First-principles data

monoclinic ZrO2 (space group P21/c), Nb on Zr's site next to Sc on Zr's site, charge -1, spin 1/2, about C1 symmetry, nucleus: Sc with 7 O at 2.07 to 2.32 Å, part of the defect, 3.87 Å from the atom with the most spin | PBEsol on HSE06 geometries (remark: not checked against measurements) | C_Q(⁴⁵Sc) -8.68 MHz
ordered Hf0.5Zr0.5O2 (space group Pc, No. 7), Sc on the Hf site next to an O vacancy (Sc_Hf–V_O), polar orthorhombic phase, Hf and Zr in alternate (001) planes, charge 0, spin 1/2, on the O site with 2 Hf and 1 Zr at a mean 2.11 Å, about C1 symmetry, nucleus: Sc with 6 O at 2.11 to 2.29 Å, part of the defect, 3.91 Å from the atom with the most spin | HSE (remark: not checked against measurements) | C_Q(⁴⁵Sc) -24.9 MHz | η_Q 0.59
monoclinic hafnium dioxide, Sc on the Hf site next to Zr on the Hf site (Sc_Hf–Zr_Hf), charge +1, spin 1, about C1 symmetry, nucleus: Sc with 7 O at 2.11 to 2.21 Å, part of the defect, 2.16 Å from the atom with the most spin | PBEsol on HSE06 geometries (remark: not checked against measurements; the sign means little, as η is near 1) | C_Q(⁴⁵Sc) 7.67 MHz
MgO (space group Fm-3m), Sc on Mg's site, charge 0, spin 1/2, about D4h symmetry, nucleus: Sc with 6 O at 2.14 to 2.21 Å, part of the defect and with the most spin | r2SCAN on HSE06 geometries (remark: not checked against measurements; a mean over unlike nuclei or directions; another electronic state than HSE06's; not a gapped ground state in this method) | C_Q(⁴⁵Sc) 23.5 MHz